DFT results

According to HSE, BaOs2O8 (C2/m) has a calculated Eg (direct) of 1.72 eV.
According to HSE, C16H16N2O (P-1) has a calculated Eg (direct) of 3.08 eV and a calculated Eg (with SOC) of 2.99 eV.
According to r2SCAN+rVV10, CrSeCl (P3m1) has a calculated Eg (direct) of 1.89 eV.
According to HSE, BiTeBr (P3m1) has a calculated Eg (direct) of 1.72 eV, a calculated Eg (with SOC) of 0.62 eV and a calculated minimum direct band gap with spin-orbit coupling of 0.64 eV. In experiments on it, the smallest direct gap is 0.59 eV (absorption edge) and the band gap is 0.54 eV.
At the HSE level, IrSb3S6 (P21/m) shows a calculated Eg (direct) of 1.34 eV, a calculated Eg (with SOC) of 1.26 eV and a calculated minimum direct band gap with spin-orbit coupling of 1.31 eV.
At the HSE level, Na2BaCeF8 (I-4m2) shows a calculated Eg (direct) of 4.73 eV, a calculated Eg (with SOC) of 4.57 eV and a calculated minimum direct band gap with spin-orbit coupling of 4.57 eV.
At the HSE level, Gd2VO4(AsO4) (I-4m2) shows a calculated Eg (direct) of 5.05 eV.
According to HSE, Ba2InZrS5 (Cmc21) has a calculated Eg (direct) of 0.46 eV.
At the HSE level, CdSeCl (P2/m) shows a calculated Eg (direct) of 2.45 eV and a calculated Eg (with SOC) of 2.31 eV.
According to HSE, Tl3Nd2SmSe6 (C2/m) (remark: 4f levels left out) has a calculated Eg (direct) of 2.37 eV, a calculated Eg (with SOC) of 1.61 eV and a calculated minimum direct band gap with spin-orbit coupling of 2.19 eV.
At the HSE level, SrCrVO5 (C2/c) shows a calculated Eg (direct) of 2.40 eV.
According to r²SCAN, CaTa2O3(PO4)2 (C2/c) has a calculated Eg (direct) of 3.94 eV and a calculated Eg (with SOC) of 3.84 eV.